DFT results

ScAu2Zn2Ga (P-3m1, #164), (11-20) surface, 4.5 Å film / HSE / work function φ 4.14 eV
Pb8Te (I4/mmm, #139), (001) surface, 5.0 Å film / HSEsol (remark: doubtful) / work function φ 3.75 eV
RbO3 (P21/c), (010) surface, 8.5 Å film / HSE (remark: doubtful: this k-mesh is coarse for a metal) / work function φ 4.37 eV
EuPdP (P63/mmc, #194), (11-20) surface, 8.2 Å film / HSE (remark: doubtful: the cells may be in different spin or electronic states, so their differences needn't come from the stated change) / work function φ 4.01 eV
AlB2-type ScB2, (10-11) surface, 8.5 Å film / r²SCAN / work function φ 3.85 eV [expt.: ScB2 (P6/mmm): work function 2.8 eV (Richardson value, stabilized emission, thermionic emission)]
Au2Cu8Si (C2/m, #12), (100) surface, 19.0 Å film / r²SCAN / work function φ 4.61 eV
Nb5W4Al (P4/mmm, #123), (101) surface, 9.5 Å film / HSE / work function φ 3.91 eV
ScIn2AlN4 (R3m), (11-20) surface, 7.9 Å film / r2SCAN+D3(BJ)-ATM / work function φ 4.40 eV
Y2ZrIr3 (P63/mmc, #194), (10-10) surface, 9.8 Å film / DFT-LDA / work function φ 3.04 eV
Ti5FeN6 (C2/m), (010) surface, 8.9 Å film / GGA-PBEsol (remark: not the ground state) / work function φ 3.47 eV
CaZn (R-3m, #166), (11-20) surface, 10.9 Å film / HSE / work function φ 3.21 eV
Hf5C4N (I4/m, #87), (110) surface, 10.3 Å film / HSE (remark: doubtful) / work function φ 3.34 eV
CaZn3Ga (I4mm, #107), (100) surface, 8.3 Å film / SCAN+rVV10 / work function φ 3.56 eV
Zr5Mo (P4/mmm, #123), (101) surface, 9.5 Å film / r²SCAN / work function φ 3.34 eV
HfVS2Se2, neutral sulfur monovacancy (next to 1 Hf and 2 V) in a sheet, 36-atom cell / DFT-LDA (remark: doubtful) / work function φ 5.53 eV
CeRu4Sn6 (I-42m, #121), (001) surface, 14.6 Å film / HSE (remark: doubtful) / work function φ 4.66 eV
Y6PdBi2 (P-62m, #189), (10-10) surface, 14.5 Å film / HSE12s / work function φ 2.93 eV
NbGe (P213), (001) surface, 12.7 Å film / OFR2 / work function φ 4.07 eV
V3W3Mo2 (Immm), (010) surface, 8.7 Å film / GGA-PBEsol / work function φ 4.78 eV
BaMg2PtAu (I4mm), (100) surface, 4.4 Å film / GGA-PBEsol / work function φ 2.95 eV
Zr2Sn (Pnma, #62), (100) surface, 5.9 Å film / r²SCAN / work function φ 3.82 eV
Ti2MoSb (P4/mmm), (110) surface, 4.8 Å film / HISS / work function φ 4.34 eV
AlB2P2As (I-4m2), (100) surface, 6.9 Å film / PBEsol+D3(BJ) / work function φ 4.93 eV
WSi (P4/nmm, #129), (110) surface, 11.2 Å film / DFT-LDA / work function φ 4.78 eV